Simulation summary

[TASK on r²SCAN geometries] Ga-doped wurtzite CdSe (P6₃mc) with Ga on 2.78% of the Cd sites (4.9×10²⁰ cm⁻³), ordered doping with neutral centers, lattice parameters constrained to undoped r2SCAN+rVV10 values, excluding spin-orbit coupling (remark: the same calculation in HSE06 missed its lab check): computed change in the band gap (undoped host with as many electrons in jellium) = -0.042 eV, rise of the absorption edge (undoped host with as many electrons in jellium) = 1.068 eV, optical effective mass (undoped host with as many electrons in jellium) = 0.339 m_e, unscreened plasma energy (undoped host with as many electrons in jellium) = 1.41 eV
[LAK on r²SCAN+rVV10 geometries] γ-InSe in space group R3m with Cd on 2% of its In sites, N(Cd) = 3.4×10²⁰ cm⁻³, layered bulk, q = 0 dopants in a periodic supercell, site adjacent to 3 Se and 1 In on the +z side of its layer, cell fixed at the host r2SCAN+rVV10 lattice, dopant site 3m, spin-orbit coupling not included (remark: the same calculation in HSE06 missed its lab check; another form is close in energy, and other methods may prefer it): computed change in the band gap (undoped host with as many holes in jellium) = 0.007 eV, rise of the absorption edge (undoped host with as many holes in jellium) = 0.467 eV, optical effective mass (undoped host with as many holes in jellium) = 0.505 m_e, unscreened plasma energy (undoped host with as many holes in jellium) = 0.963 eV
[LAK on r²SCAN geometries] InSb (space group F-43m) doped with 2.3×10²⁰ cm⁻³ Si occupying 1.56% of the Sb sublattice, ordered doping with neutral centers, lattice parameters constrained to undoped r2SCAN+rVV10 values, excluding spin-orbit coupling (remark: the same calculation in HSE06 missed its lab check): computed change in the band gap (undoped host with as many holes in jellium) = -0.001 eV, rise of the absorption edge (undoped host with as many holes in jellium) = 0.268 eV, optical effective mass (undoped host with as many holes in jellium) = 0.371 m_e, unscreened plasma energy (undoped host with as many holes in jellium) = 0.915 eV
[r²SCAN] ZnSe (space group F-43m) doped with 3.4×10²⁰ cm⁻³ Br occupying 1.56% of the Se sublattice, neutral dopants in a periodic supercell, undoped r2SCAN lattice parameters, without SOC (remark: the same calculation in HSE06 missed its lab check): computed change in the band gap (undoped host with as many electrons in jellium) = -0.008 eV, rise of the absorption edge (undoped host with as many electrons in jellium) = 0.947 eV, optical effective mass (undoped host with as many electrons in jellium) = 0.300 m_e, unscreened plasma energy (undoped host with as many electrons in jellium) = 1.26 eV